A Ga atom (with a share of the trapped electrons; neighbours O at 1.85 and 1.88 Å; H at 1.60 Å; nearest metal In at 2.57 Å; 1.27 Å from the defect) at an O vacancy with one H 2.4 Å away (charge -1; as H on metal; the missing O was bonded to 1 In and 2 Ga; the metals nearest to the vacant site are Ga at 1.3 Å, In at 1.9 Å, Ga at 2.2 Å, Ga at 3.6 Å and In at 3.6 Å) in amorphous indium gallium oxide with an atomic In:Ga ratio of 1:1 was studied in DFT (r2SCAN) (remark: such values missed their lab check; a learned potential made the glass; metals trap two of the electrons, and in HSE06 such forms are almost never as stable as charge +1; the sign means little, as η is near 1), where its ⁷¹Ga quadrupolar coupling constant C_Q equals -15.0 MHz and its η<sub>Q</sub> equals 0.96. Within HSE06 on r²SCAN geometries, a Ga atom (bonded to 4 O at 1.82 to 1.95 Å) in a-InGaZnO<sub>4</sub> obtained at a quenching rate of 3 K ps⁻¹ (quenched, defect-free, sample ID 6) (remark: such values missed their lab check; a learned potential made the glass) is found to have a ⁷¹Ga quadrupolar coupling constant C_Q of 25.7 MHz. A Ga atom (bonded to 4 O at 1.83 to 1.89 Å) in amorphous Ga-Zn oxide (Ga:Zn = 5:1) (defect-free, quenched sample 8) was studied in DFT (r2SCAN) (remark: such values missed their lab check; a learned potential made the glass), where its ⁷¹Ga quadrupolar coupling constant C_Q equals -8.0 MHz and its η<sub>Q</sub> equals 0.48. A Ga atom (bonded to 4 O; 2.88 Å from the defect) at interstitial H (charge +1; as a hydroxyl; nearest metals Ga at 2.4 Å, Ga at 2.5 Å, In at 2.6 Å, Ga at 2.9 Å and In at 3.3 Å) in amorphous indium gallium oxide with an atomic In:Ga ratio of 1:2 was studied in HSE06 on r²SCAN geometries (remark: such values missed their lab check; a learned potential made the glass; includes a lasting rearrangement of the glass), where its ⁷¹Ga quadrupolar coupling constant C_Q equals 18.3 MHz. A Ga atom (bonded to 4 O at 1.83 to 1.87 Å) in amorphous oxide with a metal composition of In:Ga:Zn = 5:1:6 (quenched, defect-free, sample ID 5) was studied in HSE06 on r²SCAN geometries (remark: such values missed their lab check; a learned potential made the glass), where its ⁷¹Ga quadrupolar coupling constant C_Q equals 6.2 MHz. A Ga atom (bonded to 4 O; 3.71 Å from the defect) at an O vacancy holding one H (charge +1; as H on metal; the missing O was bonded to 3 Ga; nearest metals Ga at 1.9 Å, Ga at 2.1 Å, Ga at 2.1 Å, Ga at 3.0 Å and Ga at 3.2 Å) in a-Ga<sub>2</sub>O<sub>3</sub> was studied in LAK on r²SCAN geometries (remark: such values missed their lab check; a learned potential made the glass; the sign means little, as η is near 1), where its ⁷¹Ga quadrupolar coupling constant C_Q equals 21.8 MHz. A Ga atom (bonded to 5 O at 1.86 to 2.07 Å) in amorphous oxide with a metal composition of In:Ga:Zn = 2:3:1 (quenched, defect-free, sample ID 6) was studied in DFT (r2SCAN) (remark: such values missed their lab check; a learned potential made the glass), where its ⁷¹Ga quadrupolar coupling constant C_Q equals 12.0 MHz and its η<sub>Q</sub> equals 0.45. A Ga atom (bonded to 4 O at 1.77 to 1.86 Å) in amorphous oxide with a metal composition of In:Ga:Zn = 1:4:1 (quenched, defect-free, sample ID 6) was studied in DFT (r2SCAN) (remark: such values missed their lab check; a learned potential made the glass), where its ⁷¹Ga quadrupolar coupling constant C_Q equals -21.4 MHz and its η<sub>Q</sub> equals 0.44.